α-quartz silica, F atom occupying an O lattice site adjacent to a Ge atom occupying a Si lattice site (FO–GeSi), lowest-energy structure taken separately for each charge | DD-r2SCAN (remark: not checked against measurements) | (0/+1) defect level above the top of the valence band: 5.90 eV | pressure coefficient of the energy separation from the VBM up to the (+1/0) level: 140 meV/GPa | pressure derivative of the (+1/0) level depth below the conduction-band minimum: -11 meV/GPa
the aqueous cleavage of the Ge-Ge bond of GeH(GeH3)(OH)-GeH3 (a cluster model of germanium) by F⁻ with NH4⁺, 3 further explicit waters, etchant at 1 mol/L, its parts already together, direct path with no adduct | ωB97M-V/SMD//B3LYP-D4 (remark: this method missed its lab check; the change with temperature is unreliable; ωB97M-V's barriers for Ge and SiGe are far above those from measured etch rates) | activation free energy at 80 °C (largest rise from the reactants or any earlier minimum): 133.9 kJ/mol | log10 k (Eyring, per bond, k in s⁻¹, 80 °C, 1 M preassociated etchant): -6.9
phosphorus at a Σ = 27 (115)[1-10] symmetrical tilt boundary in an fcc copper bicrystal, Cu substitutional site, 2.0 Å off the boundary plane, 1 solute/1.00 nm² | r²SCAN (remark: this method missed its lab check) | solute segregation energy, referenced to a substitutional site in bulk Cu (negative values favour segregation): -0.19 eV
HfZrO4 in Pc, W on Hf's site next to Y on Hf's site, polar orthorhombic phase, Hf and Zr in alternate (001) planes, charge +1 | r²SCAN | Bader charge of one O atom 3.1 Å from the defect center: -1.34 e | Bader charge of one Zr atom 3.1 Å from the defect center: 2.68 e | Bader charge of one O atom 3.2 Å from the defect center: -1.25 e | Bader charge of one O atom 3.7 Å from the defect center: -1.23 e | Bader charge of one O atom 3.8 Å from the defect center: -1.33 e | q_Bader(O) averaged over 2 atoms 3.9 Å from the defect center: -1.33 e
gas-phase protolysis Pt(MeCp)(CH3)2I + HI → Pt(MeCp)(CH3)I2 + CH4 | PBE0-D3(BJ)//ωB97X-D3(BJ) (remark: the same calculation in ωB97M-V missed its lab check on activation energies) | relative enthalpy ΔH of the singlet TS in step 2 of 2 at 298 K (separated reactants as zero): 91.9 kJ/mol
F-terminated α-Al2O3(0001) (10.2 F/nm²), reaction Al(NH2)2* + F* + NH3(g) → Al(NH2)3* + HF(g) at a top Al atom (originally bonded to 3 F and 3 O), surface: rebuilt, cell area: 1.37 nm² | ωB97M-V//r2SCAN+rVV10 (remark: not checked against measurements; the surface has many rebuilt forms, and lower ones may exist) | reaction energy of the ligand's uptake: 0.85 eV
monoclinic HfO2(-111):S (0.8 S per nm² in place of O, initially bare), recoil ejection of S from the surface, outward normal impulse on an outermost sulfur atom bound to the surface via 3 hafnium neighbors, recoil energy 8.819 eV, one trajectory in a 1.31 nm² simulation cell at 0 K | r2SCAN molecular dynamics | max. S restoring force: 4.22 eV/Å | vertical distance risen by S at the point of strongest force: 1.07 Å | emission angle with respect to the normal at the moment the sulfur escapes the surface: 12 ° | in-plane Ek of the S recoil as it escapes the surface: 0.03 eV | E_kin of the slab at the instant the ejected S clears the surface: 0.21 eV | maximum slab-atom displacement d_max as the S clears the surface: 0.17 Å
amorphous mixed oxide of indium, gallium and zinc in the atomic proportions 4:1:1, O atom (neighbours Ga at 1.86 Å (which has 4 O), Zn at 2.02 Å (4 O), In at 2.24 Å (5 O), In at 2.43 Å (6 O); 2.14 Å from the defect) at an O vacancy (charge +2; the missing O was bonded to 2 In and 1 Ga; nearest metals In at 2.0 Å, Ga at 2.1 Å, In at 2.7 Å, Zn at 3.1 Å and Ga at 3.1 Å) | r²SCAN (remark: such values missed their lab check; a learned potential made the glass) | ¹⁷O NMR quadrupolar coupling parameter C_Q: -2.27 MHz | η (EFG): 0.85
YF3(010), reaction YBr2* + F* + HBr(g) → YBr3* + HF(g) at a top Y atom (originally bonded to 8 F), lateral cell area of 1.66 nm² | RPBE//r2SCAN+rVV10 (remark: not checked against measurements) | reaction energy of the ligand's uptake: 0.42 eV
polar orthorhombic (Pca21) HfO2 with Lu on 6.25% of the cation sites and compensating vacancies on 1.56% of the O sites, (111) layer under equibiaxial strain of +2%, one Hf30Lu2O63 special quasi-random cell, domain-wall-free switching with interchange of spacer and polar sublayers | r2SCAN+rVV10 (remark: another path to the same state is lower) | volume per cation site at the transition state: 35.54 Å^3 | calculated energy gap (at the transition state): 4.00 eV
In-Zn-O in the amorphous phase (In:Zn at. ratio 1:1), O atom (neighbours Zn at 1.95 Å (which has 4 O), Zn at 1.96 Å (4 O), In at 2.10 Å (3 O), In at 2.51 Å (5 O); 2.86 Å from the defect) at an O vacancy (charge 0; the missing O was bonded to 1 In and 2 Zn; nearest metals In at 1.2 Å, Zn at 1.8 Å, Zn at 1.8 Å, In at 3.4 Å and Zn at 3.5 Å) | r2SCAN with a full core hole (remark: such values missed their lab check; a learned potential made the glass) | ΔE_onset (O K-edge XAS, relative to the same atom without the defect): 0.30 eV | O K-edge XAS centroid shift vs. the same atom in the defect-free structure: -0.15 eV
bare m-ZrO2(001) surface, ordered monolayer of the amine C18H39N (R-NH2 → RNH2*, R = octadecyl), areal density 3.73 nm⁻², 1-molecule supercell | rev-vdW-DF2 (remark: this kind of calculation missed its lab check) | height of the monolayer's topmost atom above that of the uncoated surface, excluding hydrogen atoms: 16.2 Å